Calculated properties

We ran our DFT code (PBE, five facets) on Rh3Ta (L12) at Ta richness 0.2 and found that its average surface energy γ_avg is 2.36 J m-2, its WF spread is 246 meV and its average of the surface stress is 1.55 N/m. When the (311) surface of C15 NaPt2 (Fd-3m) is calculated with DFT (r2SCAN), the surface formation energy is 1.43 J m-2. We ran r²SCAN+rVV10 on the (10-11) surface of BaAlGe (P-6m2) and found that its surface formation energy is 0.72 J m-2. When orthorhombic SrPbSnF₆ (Cmcm) is calculated with r²SCAN+rVV10, the mass per unit volume is 5.63 g/cm³, the energy above the convex hull of competing phases is 37 meV/atom and the cohesion energy is 4.61 eV/atom. We ran DFT (r2SCAN) on tetragonal Ir₃Ge₅Si₂ (I4/mmm) and found that its mass per unit volume is 10.32 g/cm³, its energy above the convex hull of competing phases is 111 meV/atom, its cohesion energy is 5.27 eV/atom and its Fermi-level density of states is 0.02 per eV per atom. We ran hybrid DFT (HSE06) on Cs2AgSbF6 (R3m) and found that its theoretical bandgap energy is 3.76 eV. When Sr3O(CO4) (Pnma) (no spin) is calculated with DFT (r2SCAN), the formation energy is -2.62 eV/atom. We ran DFT (PBE) on hexagonal LaMg₂Ir₃ (P6/mmm) and found that its magnetization M is 0.00 μ_B/atom. We ran r²SCAN ΔSCF with a full core hole on the +2%-strained H₃C–Si(NH)–Si–H dimer configuration and found that its Si 2p binding energy shift of the right atom is 0.23 eV. When monoclinic Ge₂OS (P2₁) is calculated with hybrid DFT (HSE06), the theoretical bandgap energy is 2.37 eV. When ZnTe (dopant: As, doping density: 10^16.7/cm³, growth: 700 °C at anion share 0.6) is calculated with VASP (PBEsol with hybrid band edges) (remark: an upper limit), the log₁₀ of the concentration of compensating charges in cm⁻³ is 12. We ran HSE06, with the vacuum from r²SCAN+rVV10 on a (010)-oriented surface of tetragonal Li₂W₂O₇ (I4/mmm) and found that its HSE06-calculated ionization energy (IE) is 9.92 eV and its HSE06 electron affinity of the most stable surface is 7.51 eV.